{"formula": "wurtzite AlN", "case": "Ge-Zr pair (Ge_Al–Zr_Al), charge +1, spin 1/2, about Cs symmetry, nucleus: Al with 4 N at 1.85 to 1.90 Å, 3.2 Å from the atom with the most spin, mean of 2 alike", "xc": "PBEsol on HSE06 geometries", "remark": "this charge is never the stable one; the sign means little, as η is near 1", "e²qQ/h of ²⁷Al [MHz]": 2.62}
{"formula": "corundum (Al2O3)", "case": "N-Zn pair (N_O–Zn_Al), charge -1, spin 1/2, about C1 symmetry, nucleus: Al with 5 O at 1.89 to 1.95 Å and 1 N at 1.94 Å, 1.94 Å from the atom with the most spin", "xc": "DD-PBE0 on HSE06 geometries", "e²qQ/h of ²⁷Al [MHz]": -5.42, "Voronoi spin population of the atom [electrons]": -0.001}